First-principles data

monoclinic HfO2, Mn on the Hf site, charge +2, spin 5/2, about C1 symmetry, nucleus: O with 1 Mn at 1.83 Å and 2 Hf at 2.12 to 2.17 Å, 1.83 Å from the atom with the most spin / HSE06 / smallest-magnitude principal value of the ¹⁷O hyperfine tensor: -1.92 MHz / ¹⁷O HFC principal value Aii (second largest in magnitude): 5.82 MHz / largest-magnitude principal value of the ¹⁷O hyperfine tensor: -10.1 MHz / core-polarization contribution to the ¹⁷O isotropic hyperfine coupling constant: 2.45 MHz
alpha-quartz SiO2 (space group P3221), Ge on Si's site next to interstitial F, charge 0, spin 1/2, about C1 symmetry, nucleus: O with 1 Si at 1.67 Å and 1 Ge at 1.97 Å, with the most spin / HSE06 (remark: HSE06, which gave the structure, may spread the hole too far) / smallest-magnitude principal value of the ¹⁷O hyperfine tensor: 68.2 MHz / ¹⁷O HFC principal value Aii (second largest in magnitude): 69.2 MHz / largest-magnitude principal value of the ¹⁷O hyperfine tensor: -283 MHz / core-polarization contribution to the ¹⁷O isotropic hyperfine coupling constant: 99.2 MHz